## SnGe [P63/mmc], (11-20) surface, 9.7 Å film
DFT (PBE) results
density of states within about 0.2 eV of the Fermi level: 0.518 states/eV per atom

## CaBi2 [Cmcm], (001) surface, 6.8 Å film
optB88-vdW results
density of states within about 0.2 eV of the Fermi level: 1.011 states/eV per atom

## Ni₂Cu₃ [R-3m], (10-11) facet, 6.4 Å thick film
DFT (PBE) results
density of states within about 0.2 eV of the Fermi level: 1.000 states/eV per atom

## TaRu₂Al [P4/mmm], (110) facet, 4.4 Å thick film
DFT (PBEsol) results
density of states within about 0.2 eV of the Fermi level: 0.916 states/eV per atom

## Nb₂CN [R-3m], (11-20) facet, 4.7 Å thick film
DFT (PBE) results
density of states within about 0.2 eV of the Fermi level: 0.549 states/eV per atom

## B2 AuZn [Pm-3m], (110) surface, 11.2 Å film
r2SCAN meta-GGA results
density of states within about 0.2 eV of the Fermi level: 0.249 states/eV per atom

## TaSnS₂Se₂ [Pm], nanosheet, 1 ML
rev-vdW-DF2 results
density of states within about 0.2 eV of the Fermi level: 0.393 states/eV per atom

## Co2HfSi2 [I4/mmm], (100) surface, 7.4 Å film
DFT (PBEsol) results
density of states within about 0.2 eV of the Fermi level: 0.967 states/eV per atom